Calculated properties

At the r²SCAN level, TaMo (P4/nmm) shows a mass per unit volume of 13.79 g cm⁻³, a signed distance to the hull of all other phases (positive above) of 15 meV per atom, an atomisation energy per atom of 6.98 eV atom⁻¹ and an electronic DOS g(E$_{F}$) of 0.66 per eV per atom.

According to r2SCAN+rVV10, AgTaSe2 (P63mc) has a mass per unit volume of 9.18 g cm⁻³, a signed distance to the hull of all other phases (positive above) of 110 meV per atom, an atomisation energy per atom of 4.82 eV atom⁻¹ and an electronic DOS g(E$_{F}$) of 0.10 per eV per atom.

According to r2SCAN+D4, AgBr$_{2}$ (C2/m) has a mass per unit volume of 5.34 g cm⁻³ and an electronic DOS g(E$_{F}$) of 0.67 per eV per atom.

According to r²SCAN, BaC$_{4}$O$_{4}$ (C2/m) has a mass per unit volume of 3.17 g cm⁻³, a signed distance to the hull of all other phases (positive above) of 337 meV per atom and an atomisation energy per atom of 6.13 eV atom⁻¹.

At the r²SCAN level, B19 WIr (Pmma) shows a mass per unit volume of 20.99 g cm⁻³, a signed distance to the hull of all other phases (positive above) of -26 meV per atom, an atomisation energy per atom of 7.85 eV atom⁻¹ and an electronic DOS g(E$_{F}$) of 0.59 per eV per atom.

At the r²SCAN level, tetragonal KBiTi$_{2}$O$_{6}$ (P4mm) shows a mass per unit volume of 6.15 g cm⁻³ and an atomisation energy per atom of 5.57 eV atom⁻¹. When K0.5Bi0.5TiO3 (alloy, tetragonal, P4mm) is measured, the density is 5.77 g/cm³ (ceramic, 298 K, X-ray density, powder XRD Rietveld).

At the GGA-PBE level, TiVOs$_{2}$ (Fm-3m) shows a mass per unit volume of 13.95 g cm⁻³, a signed distance to the hull of all other phases (positive above) of 28 meV per atom, an atomisation energy per atom of 7.31 eV atom⁻¹ and an electronic DOS g(E$_{F}$) of 0.93 per eV per atom.

At the r²SCAN level, ThPtBe (P213) shows a mass per unit volume of 12.15 g cm⁻³, a signed distance to the hull of all other phases (positive above) of 149 meV per atom, an atomisation energy per atom of 5.91 eV atom⁻¹ and an electronic DOS g(E$_{F}$) of 0.27 per eV per atom.

According to r²SCAN, Zr$_{3}$Nb$_{2}$Si$_{5}$ (Cmcm) has a mass per unit volume of 5.98 g cm⁻³, a signed distance to the hull of all other phases (positive above) of 70 meV per atom, an atomisation energy per atom of 6.15 eV atom⁻¹ and an electronic DOS g(E$_{F}$) of 0.47 per eV per atom.

At the r²SCAN level, ZrNbZn$_{4}$ (F-43m) shows a mass per unit volume of 7.88 g cm⁻³, a signed distance to the hull of all other phases (positive above) of 23 meV per atom, an atomisation energy per atom of 3.28 eV atom⁻¹ and an electronic DOS g(E$_{F}$) of 0.48 per eV per atom.

At the r2SCAN+D4 level, ScZr$_{2}$O$_{5}$Br (Pmn2$_{1}$) shows a mass per unit volume of 5.03 g cm⁻³ and a signed distance to the hull of all other phases (positive above) of 27 meV per atom.

At the r²SCAN level, Tl$_{2}$BiInS$_{4}$ (Imma) shows a mass per unit volume of 7.00 g cm⁻³, a signed distance to the hull of all other phases (positive above) of 51 meV per atom and an atomisation energy per atom of 3.13 eV atom⁻¹.

At the r²SCAN level, Sr$_{3}$Ir$_{4}$Ge$_{4}$ (I-43m) shows a mass per unit volume of 9.58 g cm⁻³, a signed distance to the hull of all other phases (positive above) of -14 meV per atom, an atomisation energy per atom of 5.20 eV atom⁻¹ and an electronic DOS g(E$_{F}$) of 0.62 per eV per atom.

According to r²SCAN, NaScZr$_{2}$N$_{4}$ (R-3m) has a mass per unit volume of 5.07 g cm⁻³, a signed distance to the hull of all other phases (positive above) of 1 meV per atom and an atomisation energy per atom of 6.20 eV atom⁻¹.

According to r²SCAN, K2PdBrF3 (Amm2) has a mass per unit volume of 3.79 g cm⁻³, a signed distance to the hull of all other phases (positive above) of 4 meV per atom and an atomisation energy per atom of 3.52 eV atom⁻¹.

At the r2SCAN+D4 level, ZnSbAs (Pna2$_{1}$) shows a mass per unit volume of 5.45 g cm⁻³.

According to r2SCAN+rVV10, Ca$_{4}$PBr$_{5}$ (C2/m) has a mass per unit volume of 3.28 g cm⁻³, a signed distance to the hull of all other phases (positive above) of 3 meV per atom and an atomisation energy per atom of 4.11 eV atom⁻¹.

According to r2SCAN+rVV10, Re$_{2}$Cu$_{8}$Al$_{5}$ (I4/mmm) has a mass per unit volume of 8.96 g cm⁻³, a signed distance to the hull of all other phases (positive above) of 12 meV per atom, an atomisation energy per atom of 4.75 eV atom⁻¹ and an electronic DOS g(E$_{F}$) of 0.24 per eV per atom.

At the GGA-PBE level, Mg$_{2}$Cu$_{3}$Zn (R-3m) shows a mass per unit volume of 5.63 g cm⁻³, a signed distance to the hull of all other phases (positive above) of -9 meV per atom, an atomisation energy per atom of 2.63 eV atom⁻¹ and an electronic DOS g(E$_{F}$) of 0.39 per eV per atom.

According to GGA-PBEsol, SrPtAs (P2$_{1}$3) has a mass per unit volume of 8.47 g cm⁻³ and an electronic DOS g(E$_{F}$) of 0.16 per eV per atom.

According to r2SCAN+rVV10, Rb2ZrS4 (Pbca) has a mass per unit volume of 3.35 g cm⁻³, a signed distance to the hull of all other phases (positive above) of -17 meV per atom and an atomisation energy per atom of 4.38 eV atom⁻¹.

According to r2SCAN+D4, AgCuTeBr$_{6}$ (R3) has a mass per unit volume of 4.91 g cm⁻³.

At the r²SCAN level, Li$_{2}$BaTa$_{2}$O$_{7}$ (I4/mmm) shows a mass per unit volume of 7.19 g cm⁻³, a signed distance to the hull of all other phases (positive above) of 11 meV per atom and an atomisation energy per atom of 6.44 eV atom⁻¹.

At the r²SCAN level, ordered MnSe$_{0.5}$S$_{0.5}$ (P4/nmm) shows a mass per unit volume of 4.92 g cm⁻³, a signed distance to the hull of all other phases (positive above) of 54 meV per atom and an atomisation energy per atom of 3.96 eV atom⁻¹.

At the r2SCAN+rVV10 level, PtIn2 (Fm-3m) shows a mass per unit volume of 10.89 g cm⁻³, a signed distance to the hull of all other phases (positive above) of -39 meV per atom, an atomisation energy per atom of 4.39 eV atom⁻¹ and an electronic DOS g(E$_{F}$) of 0.36 per eV per atom. In experiments on it, the density is 10.94 g/cm³ (damiaoite).

According to r²SCAN, P$_{4}$O$_{10}$ (R3c) has a mass per unit volume of 1.95 g cm⁻³, a signed distance to the hull of all other phases (positive above) of 43 meV per atom and an atomisation energy per atom of 5.07 eV atom⁻¹. In the lab, it shows a density of 2.3 g/cm³ (H-form) and a cohesive energy of 4.9512 eV per atom (hexagonal, 0 K).

At the r2SCAN+rVV10 level, Hg$_{2}$Cd (I4/mmm) shows a mass per unit volume of 12.45 g cm⁻³, a signed distance to the hull of all other phases (positive above) of 0 meV per atom, an atomisation energy per atom of 0.95 eV atom⁻¹ and an electronic DOS g(E$_{F}$) of 0.27 per eV per atom.

According to r2SCAN+rVV10, ThTiBr$_{8}$ (I-4) has a mass per unit volume of 4.51 g cm⁻³, a signed distance to the hull of all other phases (positive above) of 143 meV per atom and an atomisation energy per atom of 3.83 eV atom⁻¹.

According to r2SCAN+rVV10, SrCdBiSb (I4/mmm) has a mass per unit volume of 7.28 g cm⁻³, a signed distance to the hull of all other phases (positive above) of 8 meV per atom, an atomisation energy per atom of 2.82 eV atom⁻¹ and an electronic DOS g(E$_{F}$) of 0.17 per eV per atom.

At the r2SCAN+rVV10 level, BiMnCrS$_{4}$ (P2/m) shows a mass per unit volume of 5.31 g cm⁻³, a signed distance to the hull of all other phases (positive above) of 236 meV per atom, an atomisation energy per atom of 3.79 eV atom⁻¹ and an electronic DOS g(E$_{F}$) of 0.19 per eV per atom.

According to r²SCAN, TlBi (Pm-3m) has a mass per unit volume of 11.13 g cm⁻³, a signed distance to the hull of all other phases (positive above) of 145 meV per atom, an atomisation energy per atom of 2.06 eV atom⁻¹ and an electronic DOS g(E$_{F}$) of 0.58 per eV per atom.

According to r2SCAN+rVV10, rock-salt AgCl (Fm-3m) has a mass per unit volume of 5.72 g cm⁻³, a signed distance to the hull of all other phases (positive above) of -49 meV per atom and an atomisation energy per atom of 2.91 eV atom⁻¹. Experiment gives it a density of 5.556 g/cm³ (cerargyrite) and a cohesive energy of 127 kcal/mol.